Simulation summary

Q: What does binary-encounter-Bethe (BEB) theory on G0W0 levels//ωB97X-D3(BJ) give for gaseous ReOF5 (name: pentafluorooxorhenium) (remark: not checked against measurements)?
A: The total electron-impact ionization cross section at 15 eV is 0.0147 Å², the total electron-impact ionization cross section at 20 eV is 1.35 Å², the total electron-impact ionization cross section at 30 eV is 4.79 Å², the total electron-impact ionization cross section at 50 eV is 8.59 Å², the total electron-impact ionization cross section at 70 eV is 10.2 Å² and the total electron-impact ionization cross section at 100 eV is 11.1 Å².

Task: estimate the binary-encounter-Bethe (BEB) theory on G0W0 levels//ωB97X-D3(BJ) result for gaseous GeFCl3 (name: trichlorofluorogermane) (remark: not checked against measurements).
Answer: total electron-impact ionization cross section at 15 eV 1.03 Å², total electron-impact ionization cross section at 20 eV 4.01 Å², total electron-impact ionization cross section at 30 eV 8.39 Å², total electron-impact ionization cross section at 50 eV 12.2 Å², total electron-impact ionization cross section at 70 eV 13.0 Å² and total electron-impact ionization cross section at 100 eV 12.8 Å²

Q: What does binary-encounter-Bethe (BEB) theory on G0W0 levels//ωB97X-D3(BJ) give for gaseous NbOF3 (name: trifluorooxoniobium) (remark: not checked against measurements)?
A: The total electron-impact ionization cross section at 15 eV is 0.186 Å², the total electron-impact ionization cross section at 20 eV is 1.53 Å², the total electron-impact ionization cross section at 30 eV is 4.17 Å², the total electron-impact ionization cross section at 50 eV is 6.95 Å², the total electron-impact ionization cross section at 70 eV is 8.18 Å² and the total electron-impact ionization cross section at 100 eV is 8.74 Å².

Task: estimate the binary-encounter-Bethe (BEB) theory on G0W0 levels//ωB97X-D3(BJ) result for gaseous HNC (name: hydrogen isocyanide) (remark: not checked against measurements).
Answer: total electron-impact ionization cross section at 15 eV 0.273 Å², total electron-impact ionization cross section at 20 eV 1.09 Å², total electron-impact ionization cross section at 30 eV 2.27 Å², total electron-impact ionization cross section at 50 eV 3.38 Å², total electron-impact ionization cross section at 70 eV 3.69 Å² and total electron-impact ionization cross section at 100 eV 3.68 Å²